compound	theory	shortest B–Mo bond length between adsorbate and surface [Å]	shortest H–Mo bond length between adsorbate and surface [Å]	shortest O–Mo bond length between adsorbate and surface [Å]	shortest C–Mo bond length between adsorbate and surface [Å]	B-H bond length of the adsorbed species [Å]	B-O bond length of the adsorbed species [Å]
BHOC(CH3)(CHC(CH3)(O)) adsorbed on Mo(321)	rev-vdW-DF2	2.27	1.84	1.97	2.22	1.34	1.46